{"compound": "scandium yttrium bismuth oxide Sc₆YBiO₁₂", "space_group": "R3̄", "method": "GGA-PBEsol", "V/N [Å³ per atom]": 12.8}
{"compound": "PbGe₃Si", "space_group": "Imm2", "method": "PET-MAD-S 1.6 (machine-learned potential)", "V/N [Å³ per atom]": 25.7}
{"compound": "Bi₃ScS₃Te₃", "space_group": "Pm", "method": "rVV10", "bulk elastic modulus [GPa]": 32}
{"compound": "ordered Ga₁.₅Al₀.₅NP", "space_group": "R3m", "method": "PET-OMat-S (machine-learned potential)", "bulk elastic modulus [GPa]": 99}
{"compound": "MgSnAsP", "space_group": "I212121", "method": "GGA-PBEsol", "transverse elastic wave velocity in the polycrystal [km s⁻¹]": 2.438, "elastic Debye temperature θD [K]": 273.8}
{"compound": "P₂Se₃", "space_group": "P3̄m1", "method": "rMGGAC", "remark": "doubtful", "electron band mass [m0]": 0.14}
{"compound": "Sn₃Ge₂C", "space_group": "I4̄m2", "method": "r²SCAN", "density [g/cm³]": 5.906, "mean nearest-neighbour distance [Å]": 2.463, "cell parameter a [Å]": 4.071, "c [Å]": 17.42, "average distance from the C site to its 4 nearest neighbors [Å]": 2.336}
{"compound": "Au₃AsTe₄", "space_group": "I4̄2m", "system": "under biaxial strain of +0.75% in the (001) plane", "method": "GGA-PBEsol", "computed band gap Eg [eV]": 0.00}
{"compound": "ordered In₀.₂Ga₀.₈P₀.₆As₀.₄", "space_group": "Imm2", "method": "HSE06", "V/N [Å³ per atom]": 22.4}
{"compound": "Ba₄N₂HI", "space_group": "R3̄m", "method": "LDA", "remark": "doubtful: it includes the strain energy of another functional's geometry", "formation enthalpy [eV per atom]": -1.02}
{"compound": "intermetallic Cu₂AuZn₃", "space_group": "P4/mmm", "method": "WC", "computed band gap Eg [eV]": 0.00}
{"compound": "Sr4S3Se", "space_group": "Pm-3m", "method": "HSE06+BSE", "n_BSE(589 nm)": 2.428}
{"compound": "Cd₅HgS₂Te₄", "space_group": "P3m1", "method": "HSE06", "computed band gap Eg [eV]": 0.74}
{"compound": "silver rhodium selenide AgRhSe₂", "space_group": "R3̄m", "method": "LDA", "wavenumber of the lowest-lying optical phonon at the Brillouin zone centre (negative if imaginary) [cm⁻¹]": 60.46}
{"compound": "Ca3SiO5", "space_group": "P-43m", "method": "rigid-ion Morse (force field)", "remark": "without LO-TO splitting", "highest-frequency Γ mode without LO–TO splitting [cm⁻¹]": 949}
{"compound": "Ca₆SeTe₃S₂", "space_group": "C2", "method": "DD-r²SCANH", "computed minimum direct band gap [eV]": 3.421}
{"compound": "ScNiCoIn", "space_group": "F-43m", "method": "r²SCAN", "magnetic moment [Bohr magnetons per atom]": 0.29}
{"compound": "Hg3SeTe2", "space_group": "I-4m2", "system": "-2.25% uniaxial strain along [100]", "method": "BLYP", "energy relative to the unstrained structure [meV per atom]": 2.013, "uniaxial tensile stress (negative in compression) [GPa]": -0.783}
{"compound": "L12 CrPt3", "space_group": "Pm-3m", "system": "+1.5% biaxial strain in the (110) plane", "method": "PET-OMat-S (machine-learned potential)", "energy relative to the unstrained structure [meV per atom]": 7.471, "mean in-plane stress σ∥ (positive = tensile) [GPa]": 5.286}
{"compound": "intermetallic Ti₂MoNi", "space_group": "Cmmm", "method": "HSE06", "average DOS within approximately ±0.4 eV of the Fermi level [states/eV per atom]": 0.612}
{"compound": "TiNbGa2", "space_group": "P4/mmm", "method": "LDA", "average DOS within approximately ±0.2 eV of the Fermi level [states/eV per atom]": 0.521, "mean magnitude of the group velocity on the Fermi surface [10⁵ m/s]": 4.970}
{"compound": "double perovskite Ba₂CdWO₆", "method": "BEEF-vdW", "V/N [Å³ per atom]": 15.2}
{"compound": "ordered Mg₀.₄Cd₀.₆S", "space_group": "R3m", "system": "under biaxial strain of -0.75% in the (0001) plane", "method": "r²SCAN", "V/N [Å³ per atom]": 24.1}
{"compound": "gold tin antimonide Au₄SnSb", "space_group": "P4mm", "method": "GGA-PBEsol", "V/N [Å³ per atom]": 20.1}